DFT results

| crystal | space group | case | functional | remark | mean change in bond length on relaxing from the ideal cut [%] | largest distance between nuclei across the wire [Å] |
|---|---|---|---|---|---|---|
| RuAl (ruthenium aluminide) | #221 | isolated [100] nanowire with a diameter of 0.48 nm, made, Al2Ru2 per period, 4 atoms in total | r2SCAN | - | -4.2 | 2.8 |
| NiSi2 (nickel disilicide) | #225 | isolated [100] nanowire with a diameter of 0.86 nm, made, Ni8Si16 per period, 24 atoms in total | r2SCAN | magnetic here, unlike the bulk, perhaps spuriously | -1.4 | 7.8 |
| Rh (metallic rhodium) | #225 | isolated [100] nanowire with a diameter of 1.21 nm, made, 32 atoms per period | r2SCAN | magnetic here, unlike the bulk, perhaps spuriously | -1.4 | 10.8 |
| CoAl (cobalt aluminide) | #221 | isolated [110] nanowire with a diameter of 1.31 nm, made, Al24Co24 per period, 48 atoms in total | PBEsol | - | -0.8 | 12.5 |
| MoP (molybdenum phosphide) | #187 | isolated [2-1-10] nanowire with a diameter of 0.48 nm, made, Mo2P2 per period, 4 atoms in total | r2SCAN | - | 0.1 | 3.7 |
| TaN | P-6m2 | free-standing 1.14 nm diameter [2-1-10] nanowire, 28 atoms per repeat, as Ta14N14 | r2SCAN | magnetic here, unlike the bulk, perhaps spuriously | -2.1 | 10.7 |
| TaAs (tantalum arsenide) | #109 | isolated [100] nanowire with a diameter of 1.01 nm, made, Ta8As8 per period, 16 atoms in total | r2SCAN | partly reconstructed from the ideal cut | 3.2 | 9.9 |
| RhAl (rhodium aluminide) | #221 | isolated [111] nanowire with a diameter of 0.57 nm, made, Al5Rh5 per period, 10 atoms in total | r2SCAN | - | -3.0 | 4.6 |
| TaP | I41md | free-standing 1.2 nm diameter [100] nanowire, 24 atoms per repeat, as Ta12P12 | r2SCAN | magnetic here, unlike the bulk, perhaps spuriously; not relaxed again in its lowest spin state | -0.9 | 11.6 |
| Os (osmium) | #194 | isolated [10-10] nanowire with a diameter of 0.55 nm, made, 8 atoms per period | r2SCAN | magnetic here, unlike the bulk, perhaps spuriously | -4.8 | 4.0 |
| Pt | Fm-3m | free-standing 1.72 nm diameter [110] nanowire, 43 atoms per repeat | PBEsol | - | -0.7 | 16.1 |
| WSi2 (tungsten disilicide) | #139 | isolated [001] nanowire with a diameter of 0.77 nm, made, W9Si18 per period, 27 atoms in total | r2SCAN | magnetic here, unlike the bulk, perhaps spuriously; not relaxed again in its lowest spin state | -1.3 | 6.3 |